Compound  Space group  Method  Remark  Result
TiPtPdAu  I-4m2, No. 119  EAM (force field)  -  shear modulus (Hill average) 33.47 GPa; Young's modulus (Hill average) 94.29 GPa; elastic constant C11 192.6 GPa; elastic constant C12 148.1 GPa; elastic constant C13 169.5 GPa; elastic constant C33 210.1 GPa
Co₂PtGa₃  P4/mmm, No. 123  SevenNet-0 (machine-learned potential)  doubtful: it relaxed to a cell whose proportions differ from the given one's by over 8%  formation energy -0.38 eV/atom